Simulation summary

HSE06 on r²SCAN geometries gives a Zn atom (bonded to 4 O; 3.35 Å from the defect) at an O vacancy holding one H (charge +1; as H on metal; the missing O was bonded to 2 In and 1 Zn; nearest metals Zn at 2.1 Å, In at 2.1 Å, In at 2.1 Å, Ga at 3.0 Å and Zn at 3.5 Å) in amorphous InGaZnO4 (cooled at 3 K/ps) (remark: such values missed their lab check; a learned potential made the glass) a ⁶⁷Zn quadrupolar coupling constant C_Q of -24.0 MHz.
r²SCAN predicts that a Zn atom (neighbours O at 1.87, 1.89 and 1.94 Å; nearest metal Ga at 2.94 Å; 2.23 Å from the defect) at interstitial H (charge +1; as a hydroxyl; nearest metals Zn at 2.2 Å, Zn at 2.5 Å, In at 2.6 Å, In at 2.8 Å and In at 2.8 Å) in amorphous phase of In-Ga-Zn-O with 1:1:2 cation stoichiometry (remark: such values missed their lab check; a learned potential made the glass) has a ⁶⁷Zn quadrupolar coupling constant C_Q of 50.0 MHz and an EFG asymmetry parameter η of 0.35.
r²SCAN predicts that a Zn atom (bonded to 4 O; 2.13 Å from the defect) at an O vacancy (charge +2; the missing O was bonded to 2 Ga and 1 Zn; nearest metals Zn at 2.1 Å, Ga at 2.3 Å, Ga at 2.8 Å, Zn at 3.1 Å and In at 3.1 Å) in amorphous phase of In-Ga-Zn-O with 2:1:2 cation stoichiometry (remark: such values missed their lab check; a learned potential made the glass) has a ⁶⁷Zn quadrupolar coupling constant C_Q of 49.0 MHz and an EFG asymmetry parameter η of 0.45.
LAK on r²SCAN geometries predicts that a Zn atom (bonded to 4 O; 2.58 Å from the defect) at an O vacancy (charge +2; the missing O was bonded to 2 In and 2 Zn; nearest metals In at 2.1 Å, Zn at 2.6 Å, Zn at 2.6 Å, In at 2.7 Å and Zn at 3.2 Å) in amorphous indium zinc oxide with an atomic In:Zn ratio of 1:3 (remark: such values missed their lab check; a learned potential made the glass; includes a lasting rearrangement of the glass) has a ⁶⁷Zn quadrupolar coupling constant C_Q of -21.5 MHz.
HSE06 on r²SCAN geometries gives a Zn atom (bonded to 4 O; 3.96 Å from the defect) at an O vacancy holding two H (charge 0; as two H on metals; the missing O was bonded to 2 Ga and 1 Zn; nearest metals Ga at 1.8 Å, Zn at 2.0 Å, Zn at 2.5 Å, Zn at 2.6 Å and Zn at 3.5 Å) in amorphous gallium zinc oxide with an atomic Ga:Zn ratio of 1:2 (remark: such values missed their lab check; a learned potential made the glass; includes a lasting rearrangement of the glass) a ⁶⁷Zn quadrupolar coupling constant C_Q of 30.6 MHz.
r²SCAN gives a Zn atom (bonded to 5 O; 3.44 Å from the defect) at an O vacancy holding one H (charge -1; as H on metal; the missing O was bonded to 3 In and 1 Zn; nearest metals Zn at 1.8 Å, In at 1.8 Å, In at 2.2 Å, Zn at 2.9 Å and In at 3.2 Å) in amorphous indium zinc oxide with an atomic In:Zn ratio of 2:1 (remark: such values missed their lab check; a learned potential made the glass; it may ionize in a larger cell; metals trap two of the electrons, and in HSE06 such forms are almost never as stable as charge +1) a ⁶⁷Zn quadrupolar coupling constant C_Q of 14.3 MHz and an EFG asymmetry parameter η of 0.88.
HSE06 on r²SCAN geometries predicts that a Zn atom (bonded to 6 O; to 4 O without the defect; 2.52 Å from the defect) at interstitial H (charge -1; as a hydroxyl; nearest metals Ga at 2.3 Å, Zn at 2.5 Å, Ga at 2.6 Å, In at 2.8 Å and In at 2.8 Å) in amorphous phase of In-Ga-Zn-O with 3:2:1 cation stoichiometry (remark: such values missed their lab check; a learned potential made the glass; metals trap two of the electrons, and in HSE06 such forms are almost never as stable as charge +1; includes a lasting rearrangement of the glass) has a ⁶⁷Zn quadrupolar coupling constant C_Q of -23.8 MHz.
r²SCAN gives a Zn atom (neighbours O at 1.98, 2.04 and 2.09 Å; H at 1.68 Å; nearest metal Zn at 2.98 Å; 1.6 Å from the defect) at an O vacancy holding one H (charge +1; as H on metal; the missing O was bonded to 2 Ga and 2 Zn; nearest metals Zn at 1.6 Å, Zn at 1.9 Å, Ga at 3.1 Å, Zn at 3.1 Å and Ga at 3.2 Å) in amorphous gallium zinc oxide with an atomic Ga:Zn ratio of 1:1 (remark: such values missed their lab check; a learned potential made the glass; includes a lasting rearrangement of the glass) a ⁶⁷Zn quadrupolar coupling constant C_Q of 8.1 MHz and an EFG asymmetry parameter η of 0.25.
r²SCAN gives a Zn atom (bonded to 3 O and 1 H; to 4 O without the defect; 1.84 Å from the defect) at an O vacancy holding one H (charge -1; as H on metal; the missing O was bonded to 4 Zn; nearest metals Zn at 1.8 Å, Zn at 1.8 Å, Zn at 2.2 Å, Zn at 2.7 Å and Zn at 3.3 Å) in amorphous Ga-Zn oxide (Ga:Zn = 1:5) (remark: such values missed their lab check; a learned potential made the glass; metals trap two of the electrons, and in HSE06 such forms are almost never as stable as charge +1) a ⁶⁷Zn quadrupolar coupling constant C_Q of 16.4 MHz and an EFG asymmetry parameter η of 0.26.
r²SCAN predicts that a Zn atom (bonded to 5 O at 1.96 to 2.24 Å) in amorphous phase of In-Ga-Zn-O with 1:3:2 cation stoichiometry (defect-free, quenched sample 1) (remark: such values missed their lab check; a learned potential made the glass) has a ⁶⁷Zn quadrupolar coupling constant C_Q of -20.1 MHz and an EFG asymmetry parameter η of 0.35.
LAK on r²SCAN geometries predicts that a Zn atom (bonded to 4 O; 2.73 Å from the defect) at interstitial H (charge +1; as a hydroxyl; nearest metals Zn at 2.4 Å, Ga at 2.5 Å, Zn at 2.7 Å, Zn at 2.7 Å and Zn at 2.7 Å) in amorphous phase of In-Ga-Zn-O with 1:1:4 cation stoichiometry (remark: such values missed their lab check; a learned potential made the glass; includes a lasting rearrangement of the glass) has a ⁶⁷Zn quadrupolar coupling constant C_Q of 27.4 MHz.
r²SCAN gives a Zn atom (bonded to 4 O; 2.96 Å from the defect) at interstitial H (charge -1; as a hydroxyl; nearest metals Ga at 2.4 Å, Zn at 2.6 Å, In at 2.7 Å, In at 2.7 Å and Zn at 3.0 Å) in amorphous In-Ga-Zn oxide (In:Ga:Zn = 1:3:6) (remark: such values missed their lab check; a learned potential made the glass; metals trap two of the electrons, and in HSE06 such forms are almost never as stable as charge +1) a ⁶⁷Zn quadrupolar coupling constant C_Q of -21.6 MHz and an EFG asymmetry parameter η of 0.80.